Computed values

amorphous MoO3 with an OH density of 4.1 nm⁻², as a model of native Mo oxide, tricarbonyl(cycloheptatriene)molybdenum adsorbed, cell footprint 1.46 nm², gas pressure set to 10 Pa by transition-state theory on HSE06-D3(BJ)//r2SCAN+rVV10 (remark: not checked against measurements; an electron probably moves on adsorption; one patch of a glass that a learned potential made) → lg θ_eq for molecular adsorption at 250 °C, with no reactions considered -5.3
amorphous SiO2 surface bearing 4.1 OH groups per nm², HCOOH adsorbed, cell footprint 1.45 nm², gas pressure set to 10 Pa by transition-state theory on rev-vdW-DF2//r2SCAN+rVV10 (remark: not checked against measurements; one patch of a glass that a learned potential made; the slab has a lower form) → lg θ_eq for molecular adsorption at 250 °C, with no reactions considered -5.7